Computed values

formula	space group	case	experimental value	method	remark	electron affinity [eV]
Mg4SeTe3	P3m1	(11-20) surface, 11.3 Å film	-	PBEsol	-	3.46
monoclinic Ba2CaB2O6	C2/m	(100) face, 4.2 Å thick film	-	HSE06@PBE	-	1.18
monoclinic WMo2S6	Cm	2D form, 2-layer	-	HSE06@PBE	doubtful	3.77
trigonal Ti3SnS8	P-3m1	2D form, 2-layer	-	r2SCAN+rVV10	-	6.41
brookite (TiO2)	-	(010) face, 4.6 Å thick film	TiO2 (phase not stated): electron affinity 4 eV	r²SCAN	-	4.77
hexagonal ordered Sn0.5Ge0.5	P6_3mc	(11-20) face, d_slab = 6.5 Å, hydrogen termination	-	PW91	-	3.61
rhombohedral ordered AlP0.25As0.25Sb0.5	R3m	(11-20) face, 10.5 Å thick film	-	HSE06	-	4.25
ordered SbSBr0.5I0.5	-	substitutional selenium impurity at the iodine site (Se(I)) in a sheet, 16.7% Se doping	-	HSEsol	-	5.63